Simulation summary

BLYP gives ZnPbTe2 (space group P-4m2) a frequency of the highest optical mode at Γ in the computed cell of 132.5 cm-1.

MEAM (force field) gives CoNi5 (space group P2/m) a frequency of the highest optical mode at Γ in the computed cell of 320.8 cm-1.

r2SCAN meta-GGA gives 3R-AgGaO2 a frequency of the highest optical mode at Γ in the computed cell of 670.4 cm-1.

HSE06 hybrid DFT gives MgAu2S4 (space group I41/a) a frequency of the highest optical mode at Γ in the computed cell of 387.3 cm-1.

r2SCAN meta-GGA gives GaAlB2Sb4 (space group Pmm2) a frequency of the highest optical mode at Γ in the computed cell of 525.0 cm-1 and an energy of mixing ΔE_mix (reference states: GaAl3Sb4 and GaB3Sb4, both in space group Pmm2) of 108.0 meV atom⁻¹.

r2SCAN meta-GGA predicts that Mn2NiPt9 (space group P-3m1) (remark: doubtful: the result may have an error that comes from the set-up or the analysis) has a frequency of the highest optical mode at Γ in the computed cell of 217.8 cm-1.

PET-MAD-S 1.6 (machine-learned potential) gives La2TeSeF2 (space group Amm2) a frequency of the highest optical mode at Γ in the computed cell of 295.1 cm-1.

r2SCAN meta-GGA predicts that ordered HgSe0.5S0.5 (space group Cmmm) has a frequency of the highest optical mode at Γ in the computed cell of 264.1 cm-1 and an energy of mixing ΔE_mix (reference states: HgS and HgSe, both in space group P42/mnm) of 2.160 meV atom⁻¹.

MACE-MPA-0 (machine-learned potential) gives Li2TaNbSe6 (space group R3) a frequency of the highest optical mode at Γ in the computed cell of 277.0 cm-1 and an energy of mixing ΔE_mix (reference states: LiTaSe3 and LiNbSe3, both in space group R3c) of -0.360 meV atom⁻¹.

PET-OMat-S (machine-learned potential) predicts that WCo3Cu2 (space group P4/mmm) has a frequency of the highest optical mode at Γ in the computed cell of 263.2 cm-1.

PET-OMat-S (machine-learned potential) gives BeMg3SeTe2S (space group Cm) a frequency of the highest optical mode at Γ in the computed cell of 430.4 cm-1.

DFT (PBEsol) predicts that CdAsP (space group I212121) has a frequency of the highest optical mode at Γ in the computed cell of 363.9 cm-1 and an energy of mixing ΔE_mix (reference states: CdAs2 and CdP2, both in space group I4122) of 21.95 meV atom⁻¹.

r2SCAN meta-GGA predicts that NaHCl2 (space group Pnnm) has a frequency of the highest optical mode at Γ in the computed cell of 1011 cm-1.

PET-MAD-S 1.6 (machine-learned potential) gives Zr2TiVAs2 (space group Immm) a frequency of the highest optical mode at Γ in the computed cell of 308.0 cm-1 and an energy of mixing ΔE_mix (reference states: ZrTiAs and ZrVAs, both in space group I4/mmm) of -15.81 meV atom⁻¹.

PET-MAD-S 1.6 (machine-learned potential) predicts that CsK3NaH5 (space group Cm) has a frequency of the highest optical mode at Γ in the computed cell of 793.3 cm-1.

r2SCAN meta-GGA gives Sc4S3O5 (space group Cm) a frequency of the highest optical mode at Γ in the computed cell of 728.5 cm-1.